Computed values

| Compound | Symmetry | System | Theory | Remark | Result |
|---|---|---|---|---|---|
| clean GaSb(110) | - | neutral N atom on Sb's site, 1.58 nm² cell | r²SCAN+rVV10 | - | average bond length between N in the outermost atomic layer and its host neighbors 1.91 angstrom; mean N–host bond distance with N in the 2nd atomic layer 2.04 angstrom; average bond length between N in the third atomic layer and its host neighbors 2.07 angstrom; d̄_N-host, fourth atomic layer 2.07 angstrom; average N–host bond length for N in the sixth atomic layer 2.08 angstrom |
| CH$_3$O adsorbed on the Mo(321) surface precovered with 1.2 × 10^14 C$_6$H$_6$/cm² | - | 1.67 nm² cell | rev-vdW-DF2 | - | net QTAIM charge on the adsorbate -0.62 e; change in surface work function after adsorption -0.13 eV; highest adsorbate normal-mode frequency (harmonic approximation) 2984 cm^-1 |
| the reaction Ir(hfac)(CO)2(g) + 1/2 SiH4(g) → Ir(s) + 1/2 SiH3OC(CF3)(CHC(CF3)(O))(g) + 1/2 Hhfac(g) + 2 CO(g) | - | Hhfac: hexafluoroacetylacetone (enol), hfac: hexafluoroacetylacetonate | ωB97M(2) with measured sublimation enthalpies | the same calculation in ωB97M-V missed its lab check | reaction enthalpy at 298 K 1.06 eV |
| (111)-oriented TiN with O on every N site of the next growth layer and H attached to one of every three such O atoms | - | F atom (in CHF2; bonded to C; accepting an H bond from O; one of 2 alike) of reacted CF2 (turned into CHF2 (with H from the slab, on O)), coverage 1.08 per nm² | PBEsol ΔSCF on r²SCAN+rVV10 geometries | its lab check passed, but had no case like this; an idealized termination; other products may be lower; the hole is probably overscreened in this small cell | F 1s core-level binding energy relative to E$_F$ (calibrated against one experimental peak) 687.87 eV |
| O vacancy close to the o-HfO$_2$(100)/a-SiO$_2$ heterointerface | - | 3.3 Å into the amorphous SiO2 from interface 2, at a site bonded to 2 Si, Fermi level at the VBM of orthorhombic HfO2, against O2 molecules | HSE06 | one site in one model; not checked against measurements | formation energy, charge state +2 2.40 eV; formation energy, charge state +1 4.61 eV; formation energy, charge state 0 5.45 eV |
| normal As-As bond close to the interface between Al$_2$O$_3$ and the As-terminated GaAs(001) surface | - | 1.5 Å into the GaAs from interface 2, the lower As-terminated (001) face of GaAs against Al2O3, at a site bonded to 1 Al + 1 As + 2 Ga | TASK | one site in one model; shallow levels aren't counted; a lower state of another sort isn't counted; a charge may be bound only by the small cell | lowest-energy charge state with the Fermi level at the GaAs valence band edge 0.00 e; favored charge state under n-type-limit conditions, E$_F$ = E$_C$ of GaAs -1 e |
| 4H-CSi | - | magnesium–chlorine complex (Mg$_{\mathrm{Si}}$–Cl$_{\mathrm{C}}$), 4H polytype, charge 0, spin 1/2, on the hexagonal site of C and the quasi-cubic site of Si, about C1 symmetry, nucleus: C with 4 Si at 1.85 to 1.90 Å, 4.36 Å from the atom with the most spin | DD-PBE0 on HSE06 geometries | - | ¹³C isotropic hyperfine parameter a$_{iso}$ 28.2 MHz; axial component b of the carbon-13 hyperfine tensor (A∥ = a + 2b) 1.03 MHz; integrated spin magnetization in the atom's Voronoi volume 0.013 electrons |
| Al$_3$Ru$_2$ | I4/mmm | sodium-on-aluminum substitution, the lowest of the inequivalent sites | r2SCAN | - | Bader charge on Na 0.73 e; Na site moment, m(Na) 0 Bohr magnetons; Ω$_{rel}$ 4.7 Å3; shortest Na-Ru interatomic distance 2.65 angstrom; shortest Na-Al interatomic distance 2.69 angstrom |
| uncovered amorphous HfO$_2$ surface | - | etch step *HfF + HF(g) → *HfF-F + H (on 1 O), where F is shared with Hf (HF splitting its H-F bond; once the site has reacted with 1 HF), 1.19 nm² cell | RPBE//r²SCAN+rVV10 | not checked against measurements; one patch of a glass that a learned potential made | ΔE$_{ads}$ before reaction (negative if bound) -0.17 eV; reaction energy referenced to the separated reactants 0.28 eV |
| BN | F-43m | B on N's site, charge +3, spin 1/2, about C1 symmetry, nucleus: N with 5 B at 1.58 to 1.71 Å, 1.7 Å from the atom with the most spin | HSE06 | this charge is never the stable one | atomic p spin population ρ$_p$ (PAW sphere) 0.022 electrons |
| amorphous Ga-Zn mixed oxide with a molar Ga-to-Zn ratio of 1:1 | - | Ga atom (bonded to 4 O; 3.54 Å from the defect) at interstitial H (charge +1; as a hydroxyl; nearest metals Ga at 2.4 Å, Zn at 2.6 Å, Ga at 2.7 Å, Zn at 2.9 Å and Ga at 3.1 Å) | r2SCAN | such values missed their lab check; a learned potential made the glass | ⁷¹Ga quadrupole coupling constant (C_Q) 23.7 MHz; asymmetry η$_Q$ of the quadrupole coupling tensor 0.53 |
| AlN | - | silicon–sulfur complex (Si$_{\mathrm{Al}}$–S$_{\mathrm{N}}$), charge 0, atom: Si with 3 N at 1.81 to 1.82 Å, 2 Al at 2.41 to 2.42 Å and 1 S at 2.50 Å, part of the defect | HSE06 ΔSCF on r²SCAN geometries | such values missed their lab check; the frozen core may make Si's shifts 10 to 20% too large | Si 2p XPS chemical shift vs. Si on the Al site (q = +1) -2.40 eV |